Computed values

Pd-for-Ta substitution in amorphous Ru$_{50}$Ta$_{50}$, averaged over sites
functional: r2SCAN
remark: not checked against measurements; a learned potential made the glass; only 2 sites gave a value
substitutional formation energy referenced to bulk Pd and bulk Ta: 0.24 eV

Ir-for-Ni substitution in amorphous Ni$_{60}$Nb$_{40}$, averaged over sites
functional: RPBE on r2SCAN geometries
remark: not checked against measurements; a learned potential made the glass; only 2 sites gave a value
substitutional formation energy referenced to bulk Ir and bulk Ni: -0.42 eV

N in place of one Cu atom 1.0 Å below the Al-terminated θ-CuAl2(001) surface, N relaxes off the site
functional: RPBE on rescaled rev-vdW-DF2 geometries
remark: the same calculation in rev-vdW-DF2 missed its lab check on pure metals; metastable, as a structure with a displaced host atom lies lower
N-on-Cu defect formation energy E$_f$ (chemical potentials: gas-phase NH$_3$ − 3/2 H$_2$ for N, elemental solid for Cu): 0.64 eV

I-substituted Al$_3$Ta(110) (Al-terminated, one Al → I, site depth 5.3 Å)
functional: r2SCAN+rVV10 on rescaled rev-vdW-DF2 geometries
remark: the same calculation in rev-vdW-DF2 missed its lab check on pure metals
substitution energy ΔE$_{sub}$ (I source: HI gas minus 0.5 H$_2$, Al sink: solid Al): 4.46 eV

Ge in place of one Ru atom 4.4 Å below the Ru(10-11) surface
functional: r2SCAN+rVV10 on rescaled rev-vdW-DF2 geometries
remark: the same calculation in rev-vdW-DF2 missed its lab check on pure metals
reaction energy ΔE for host + Ge(s) → Ge-substituted host + Ru(s): 0.18 eV

In substituting for one Co atom at a depth of 3.8 Å in Si-terminated CoSi$_2$(111)
functional: r2SCAN+rVV10 on rescaled rev-vdW-DF2 geometries
remark: the same calculation in rev-vdW-DF2 missed its lab check on pure metals; the thin clean slab is slightly more stable with its upper planes slid; metastable, as a structure with a displaced host atom lies lower
reaction energy for substituting In for Co, consuming InH$_3$(g) and releasing 3/2 H$_2$(g) and ferromagnetic Co(s): 1.93 eV

Zn in place of one Al atom 2.2 Å below the Al/Rh-terminated RhAl(110) surface
functional: BEEF-vdW on rescaled rev-vdW-DF2 geometries
remark: the same calculation in rev-vdW-DF2 missed its lab check on pure metals
reaction energy ΔE for host + Zn(s) → Zn-substituted host + Al(s): 1.21 eV
E$_{seg}$ (vs. equivalent site 4.3 Å deep, negative when this site is preferred): 0.15 eV

Ga substituting for one Ta atom at a depth of 0.8 Å in Si-terminated TaSi$_2$(10-12), Ga shifts off the site during geometry optimization
functional: r2SCAN+rVV10 on rescaled rev-vdW-DF2 geometries
remark: the same calculation in rev-vdW-DF2 missed its lab check on pure metals
Ga-on-Ta defect formation energy E$_f$ (chemical potentials: gas-phase GaH$_3$ − 3/2 H$_2$ for Ga, elemental solid for Ta): 0.43 eV
E$_{seg}$ (vs. equivalent site 4.2 Å deep, negative when this site is preferred): -2.28 eV